Calculations on Hf$_2$ZrZn$_6$ in P6/mmm with DFT-r2SCAN yield a reflectance (450 nm) of 42 %, a reflectance (550 nm) of 46 %, a reflectance (633 nm) of 49 % and a reflectance (650 nm) of 49 %.
With DFT-r2SCAN, we obtain for La2IrAgAl in P21/m a reflectance (450 nm) of 47 %, a reflectance (550 nm) of 52 %, a reflectance (633 nm) of 53 % and a reflectance (650 nm) of 54 %.